Calculated properties

r2SCAN meta-GGA gives MnRh₆Sc₅ (Immm, orthorhombic) a shear modulus of 67 GPa and a Young's modulus of 175 GPa.

r2SCAN meta-GGA predicts that NbO₆SbTi (P2₁/c, monoclinic) has a shear modulus of 63 GPa and a Young's modulus of 160 GPa.

r2SCAN+rVV10 gives U(C2O4)2·2H2O (C2/c) a shear modulus of 16 GPa and a Young's modulus of 41 GPa.

r2SCAN meta-GGA predicts that Cd₈RuTe₁₂Zn₃ (P1, triclinic) has a shear modulus of 15 GPa and a Young's modulus of 39 GPa.

r2SCAN meta-GGA predicts that AuLaO₃ (Pbcm, orthorhombic) has a shear modulus of 51 GPa and a Young's modulus of 133 GPa.

r2SCAN meta-GGA predicts that Ba₂Mg₃Si₄ (C2/m, monoclinic) has a shear modulus of 42 GPa and a Young's modulus of 100 GPa.

r2SCAN+rVV10 predicts that F₂GeI₂ (C2/c, monoclinic) has a shear modulus of 6 GPa and a Young's modulus of 16 GPa.

r2SCAN meta-GGA predicts that Re₁₁Ti₅ (Pm3̄m, cubic) has a shear modulus of 158 GPa and a Young's modulus of 402 GPa.